amorphous mixed oxide of indium, gallium and zinc in the atomic proportions 4:1:1, H atom (neighbours In at 1.78 Å (which has 5 O); nearest O at 2.70 and 2.72 Å) at an O vacancy holding one H (charge 0; as H on metal; the missing O was bonded to 2 In, 1 Ga and 1 Zn; nearest metals Zn at 2.0 Å, In at 2.3 Å, In at 2.3 Å, Ga at 2.3 Å and Ga at 3.3 Å) by DFT (r2SCAN) (remark: a learned potential made the glass; it may ionize in a larger cell; this form is never the stable one in HSE06) => s-orbital spin population in the atom's PAW sphere 0.007 electrons
CHNH(ads) on NiAl(110) with Al/Ni termination by r²SCAN+rVV10//rev-vdW-DF2 (remark: the same calculation in rev-vdW-DF2 missed its lab check) => formation energy E_f with respect to gaseous CH4, NH3 and H2 1.51 eV